At the CCSD(T)//ωB97X-D3(BJ) level, the gas-phase oxidative-addition pathway from IrCl(CO)<sub>3</sub> + Si<sub>2</sub>H<sub>6</sub> to Ir(SiH<sub>3</sub>)<sub>2</sub>Cl(CO)<sub>3</sub> (remark: the same calculation in ωB97M-V missed its lab check on transition metals' reaction enthalpies) shows a ΔH<sub>rxn</sub> at 298 K of -98.1 kJ/mol.
According to RPBE//rev-vdW-DF2, CH<sub>2</sub>C(O)CHCHCHC_ads on rhodium (211) (remark: the same calculation in rev-vdW-DF2 missed its lab check) has an E<sub>form</sub> (ref. CH<sub>4</sub>(g), H<sub>2</sub>O(g), H<sub>2</sub>(g)) of 7.72 eV.
At the r2SCAN-D4//ωB97X-D3(BJ) level, the gas-phase dissociative electron attachment e⁻ + 4-NCC6H4NH2 → C7H5N2⁻ (SMILES N#Cc1ccc([NH])cc1) + H (parent molecule: 4-aminobenzonitrile) (remark: not checked against measurements) shows a thermochemical threshold at 0 K of 1.38 eV.
At the rev-vdW-DF2//r2SCAN+rVV10 level, HfCl4 adsorbed on a full inhibitor layer of bis(dimethylamino)dimethylsilane (bound by SiMe2(NMe2)2 → SiC6H17N2* + ½ H2; 0.7 per nm²) on Co(0001) (clean surface) (1.47 nm² cell) (remark: not checked against measurements) shows an energy change on adsorption of the intact molecule (negative if bound) of -2.03 eV.
At the r2SCAN with semicore states level, an O atom (bonded to 3 In and 1 Ga at 2.09 to 2.27 Å) in a-In–Ga–Zn–O with cation ratio In:Ga:Zn = 2:1:2 (defect-free, quenched sample 1) (remark: such values missed their lab check; a learned potential made the glass) shows a ¹⁷O QCC (C_Q) of 3.89 MHz.
According to B2GP-PLYP-D3(BJ)//ωB97X-D3(BJ), the gas-phase dissociative electron attachment e⁻ + SiF3(OSiMe3) → SiF3⁻ + OSiMe3 (remark: not checked against measurements) has a thermochemical threshold at 0 K of 4.00 eV.
According to DFT (PBEsol), C on O's site in a stack of monoclinic HfO2(001) between TaN(001) electrodes (2.2 Å from the electrode's outer plane at interface 1, at a site bonded to 2 Hf + 1 Ta, 7.5×10¹³ per cm²) (remark: one site in one model; not checked against measurements) has a defect formation energy (DFE) at the electrode's E<sub>F</sub>, w.r.t. C(graphite) and molecular O<sub>2</sub> of 5.25 eV.
According to HSE06 ΔSCF on r2SCAN geometries, the O atom (of those within 4 Å) whose 1s level changes most at an O vacancy (charge +2) in amorphous gallium zinc oxide with an atomic Ga:Zn ratio of 5:1 (remark: not checked against measurements; a learned potential made the glass; without the cell's charged background, about 0.2 eV higher per unit of positive charge; some sites include a lasting rearrangement of the glass) has an average O 1s binding energy shift of 7 sites with respect to the O average in the defect-free film of 0.68 eV, an O 1s core-level binding energy shift relative to the O average in the defect-free film (minimum over 7 sites) of -0.24 eV and an O 1s binding energy minus its mean over O atoms in the defect-free film, highest of 7 sites of 1.72 eV.
At the DFT (PBEsol) level, polar orthorhombic (Pca21) HfO2 ((101) film at +1% biaxial strain, single domain, axis 1 the long one and 3 along the polarization as counted from fluorite) (remark: not checked against measurements) shows a piezoelectric modulus d<sub>33</sub>,f of a laterally clamped film along the surface normal of -2.88 pm/V.
At the ωB97X-D3(BJ) level, the gas-phase oxidative addition Pt(CH3)2(cod) + HCl → PtH(CH3)2(cod)Cl (cod: 1,5-cyclooctadiene) (remark: a species has a lower, rearranged form; the path may end in a higher isomer of the product) shows a product Cl-H distance for the bond that was broken of 3.97 angstrom, a Mayer bond index for the cleaved Cl-H bond in the product of 0.10, a length of the newly formed Pt–Cl bond in the product of 2.44 angstrom, a BO_Mayer(Pt–Cl) of the new bond in the product of 0.67, a length of the newly formed Pt–H bond in the product of 1.55 angstrom and a BO_Mayer(Pt–H) of the new bond in the product of 0.80.
According to r2SCAN+rVV10, zinc blende Al0.75Sc0.25N with Be on 12.5% of the cation sites and compensating vacancies on 4.17% of the N sites (stress-free, one quasi-random Al30Sc12Be6N46 cell) has an effective coordination number of nitrogen of 3.6 and a mean bond length around N of 1.891 angstrom.
According to r2SCAN+rVV10, the intermediate structure of parallel bilayer MoS<sub>2</sub> halfway between the AbA BcB and AbA CaC configurations (sites lettered from the bottom, anions in capitals, in an applied vertical field D/ε0, positive upward, atoms held fixed) (remark: not checked against measurements) has an energy relative to AbA BcB stacking under an applied field of -2 V/nm of 15.02 meV per unit cell, an energy relative to AbA BcB stacking under an applied field of -1 V/nm of 14.77 meV per unit cell, an energy relative to AbA BcB stacking under an applied field of -0.4 V/nm of 14.61 meV per unit cell, an energy relative to AbA BcB stacking under an applied field of 0 V/nm of 14.51 meV per unit cell, an energy relative to AbA BcB stacking under an applied field of 0.4 V/nm of 14.40 meV per unit cell and an energy relative to AbA BcB stacking under an applied field of 1 V/nm of 14.25 meV per unit cell.
At the r2SCAN+rVV10 level, Pt_2/hydroxylated α-Al<sub>2</sub>O<sub>3</sub>(0001) with 15.3 μ-OH per nm² (unreacted with the surface) (remark: this method missed its lab check) shows an energy of the heaped or upright form less the flat-lying form of -0.78 eV.
At the r2SCAN meta-GGA level, L21 ScPd<sub>2</sub>Ga (r2SCAN structure) (remark: the lattice has imaginary phonons at 295 K in one or more functionals) shows a Sharvin conductance per unit area through the (001) plane of 0.717 ×10¹⁵ S/m², a Sharvin conductance per unit area through the (110) plane of 0.791 ×10¹⁵ S/m² and a Sharvin conductance per unit area through the (111) plane of 0.844 ×10¹⁵ S/m².
According to r2SCAN+rVV10, the reaction [C2H5O]* + HfCl4 → Cl* + [C2H5O]HfCl3 at a full inhibitor layer of ethanol (bound by EtOH + OH* → C2H5O* + H2O; 5.6 per nm²), less one molecule per cell, on Cu2O(100) with 5.6 bridging OH per nm² (a model of copper's native oxide) (1.43 nm² cell) (remark: not checked against measurements; in the adsorbed product the ligand only bridges to the surface; other bonds change too) has a ΔE, separated reactants → adsorbed products of -0.70 eV.
At the harmonic transition-state theory on r2SCAN+rVV10//rev-vdW-DF2 level, the step in which adsorbed CH<sub>2</sub>CHCHCH<sub>2</sub> and adsorbed O react to give adsorbed CH<sub>2</sub>CHCHCH and adsorbed OH on Ru(10-11) (remark: the same calculation in rev-vdW-DF2 missed its lab check on barriers) shows a 200 °C forward rate constant per site at unit coverages, log10(k/s⁻¹) of -1.0, a 300 °C forward rate constant per site at unit coverages, log10(k/s⁻¹) of 1.5, a 400 °C forward rate constant per site at unit coverages, log10(k/s⁻¹) of 3.3 and a log10(k<sub>rev</sub>/s⁻¹) at 300 °C, per site at unit coverages of 3.0.
According to PBE0-D3(BJ)//ωB97X-D3(BJ), the gas-phase dissociative ionization e⁻ + SnH2Me → SnH2 + CH3⁺ + 2 e⁻ (remark: not checked against measurements) has a thermochemical threshold at 0 K of 11.75 eV.
According to r2SCAN meta-GGA, an O vacancy with added H near the interface of La-doped HfO2/SiO2 on Si(001) (0.2 Å into the amorphous HfO2 from interface 2, the first interface of SiO2 with HfO2) (remark: one site in one model; includes a wider rearrangement of the stack; a lower structure may be missing; the passivant doesn't stay bonded at the defect; its depth differs with its charge; not checked against measurements) has a hydrogen binding energy referenced to the free atom for a Fermi level at the silicon valence band edge (positive when bound) of 2.16 eV.
At the r2SCAN meta-GGA level, an O atom (bonded to 2 In and 1 Ga; 2.78 Å from the defect) at an O vacancy holding one H (charge -1; as H on metal; the missing O was bonded to 2 Ga and 1 Zn; nearest metals Zn at 1.7 Å, Ga at 1.7 Å, Ga at 2.9 Å, Ga at 3.5 Å and In at 3.8 Å) in InGaZnO<sub>4</sub> in a low-density amorphous state at 4.75 g/cm³ (remark: not checked against measurements; a learned potential made the glass; metals trap two of the electrons, and in HSE06 such forms are almost never as stable as charge +1; without the cell's charged background, about 0.2 eV higher per unit of positive charge; with the core hole its sign may differ) shows an O 1s BE shift (initial state only) vs. mean O BE of the defect-free film of 0.01 eV and an initial-state ΔBE(O 1s) vs. the same atom without the defect of -0.13 eV.
According to transition-state theory on rev-vdW-DF2//r2SCAN+rVV10, the reaction Ru(PhEt)(Et-chd) → Ru(PhEt)* + Et-chd* (Ru(PhEt)(Et-chd) = (1-ethyl-1,4-cyclohexadiene)(ethylbenzene)ruthenium) at a full inhibitor layer of aniline (bound by aniline → C6H6N* + ½ H2; 4.5 per nm²), less one molecule per cell, on TiN (100), bare (1.78 nm² cell, gas at 10 Pa) (remark: not checked against measurements; a higher saddle may lie on the way; from a constrained structure, not a true saddle; its electronic state is in doubt; with estimated vibrations) has a log10 of the forward rate constant from the adsorbed state (s⁻¹) at 250 °C of -11.8.
At the transition-state theory on r2SCAN+rVV10 level, the reaction Si-H* + Si3H8 → Si-SiH2(SiH3)* + SiH4 on Si(100)-(2×1), with one H on each dimer atom (1.18 nm² cell, gas at 10 Pa) (remark: this method missed its lab check on sticking probabilities; with estimated vibrations) shows a log₁₀ of the net reaction rate per surface site (s⁻¹) at 150 °C, side reactions ignored of -22.6, a log₁₀ of the net reaction rate per surface site (s⁻¹) at 250 °C, side reactions ignored of -18.5, a log₁₀ of the net reaction rate per surface site (s⁻¹) at 350 °C, side reactions ignored of -15.6 and a log₁₀ of the net reaction rate per surface site (s⁻¹) at 450 °C, side reactions ignored of -13.6.
At the optB88-vdW on rev-vdW-DF2 geometries level, an ordered monolayer of the phosphonic acid C10H6F17O3P (R-PO(OH)2 → RPO3H* + ½ H2, R = 1H,1H,2H,2H-perfluorodecyl) on adsorbate-free Ta(110) surface (3.26 molecules per nm², 1 per cell) (remark: this kind of calculation missed its lab check; such changes were mostly too negative; noisy by about 0.05 eV) shows a work function shift ΔΦ on coating of -1.79 eV.
According to RPBE//rev-vdW-DF2, the reaction Ni(dmap)2* + H* → Ni(dmap)* + Hdmap* on Si-terminated NiSi2(111) (Hdmap: 1-dimethylamino-2-propanol, dmap: 1-dimethylamino-2-propoxide) (remark: the path may rise further; only an estimate, as no saddle converged) has an activation energy relative to the separately adsorbed reactants of 1.45 eV.
According to B2GP-PLYP-D3(BJ)//ωB97X-D3(BJ), gaseous Ni(CO) (name: carbonylnickel) (remark: this method's mean absolute error is over its lab check's limit; the double hybrid and the other functionals disagree) has an adiabatic ionization potential of 8.67 eV.
According to r2SCAN with HSE06 band edges, a Sb atom occupying a Ge lattice site in GeSi<sub>3</sub> in No. 115 (an ordered alloy, with the pure elements as reservoirs) (remark: not checked against measurements) has a midgap formation energy of 0.66 eV and an equilibrium charge state for a mid-gap Fermi level of 1 e.
According to r2SCAN + T-matrix and Boltzmann transport, a Ta atom occupying an Al lattice site in B3 AlP (neutral, 2 unpaired electrons, 1e20 defects/cm³, 300 K, relaxation-time approximation) (remark: this method missed its lab check; leaves out scattering by the defect's spin or reorientation) has a ν at 50% cumulative κ<sub>L</sub> of 4.2 THz and a Λ<sub>ph</sub> at 50% cumulative κ<sub>ph</sub> of 57 nm.
According to harmonic transition-state theory on optB88-vdW//rev-vdW-DF2, SiH<sub>2</sub>Br* dissociation to SiHBr* + H* at the (110) surface of molybdenum (remark: the same calculation in rev-vdW-DF2 missed its lab check on barriers) has a log10 of the forward rate coefficient in s⁻¹ at 200 °C of 12.5, a log10 of the forward rate coefficient in s⁻¹ at 300 °C of 12.6, a log10 of the forward rate coefficient in s⁻¹ at 400 °C of 12.8 and a log10(k<sub>rev</sub>/s⁻¹) at 300 °C, per site at unit coverages of 8.2.
According to B2GP-PLYP-D3(BJ)//ωB97X-D3(BJ), the gas-phase dissociative ionization e⁻ + W(tBu)F5 → WF5⁺ + tBu + 2 e⁻ (remark: not checked against measurements) has a thermochemical threshold at 0 K of 10.87 eV.
At the HSE06 on r2SCAN geometries (VASP) level, Y_Al at the ISF on the (111) plane in AlN in No. 216 (charge 0) (remark: not checked against measurements) shows a segregation energy at the site closest to the fault plane (negative = bound) of -0.064 eV and an E<sub>seg</sub> at the most stable site near the fault, negative for binding of -0.143 eV.
According to ωB97M-V//r2SCAN+rVV10, the reaction Ga(hfac)3* + 3 H* (on O) → Ga vacancy holding 3 H + Ga(hfac)3(g) at a top Ga atom (originally bonded to 3 O) on clean (010)-oriented β-Ga<sub>2</sub>O<sub>3</sub> slab (1.37 nm² cell) (remark: not checked against measurements; crowded by its periodic images; the surface is metastable, as it has a lower form) has an energy to desorb the etch product of 3.89 eV.
According to PBE0-D3(BJ)/SMD//B3LYP-D4, the HF-aided reaction of SiF<sub>3</sub>-NHSiH<sub>3</sub> (SiN cluster model) with liquid water to break the Si-N bond (3 further explicit waters, etchant at 1 mol/L, associative path) (remark: this method missed its lab check; no saddle was found, so a constrained structure stands in for it) has a TS3 free energy vs. free reactants (Si-N bond rupture, 25 °C) of 3.6 kJ/mol.
According to rev-vdW-DF2, H<sub>2</sub>O<sub>2</sub>* → 2 OH* on Ni(111) (remark: not checked against measurements) has a ΔE of reaction with adsorbates at infinite separation of -3.62 eV.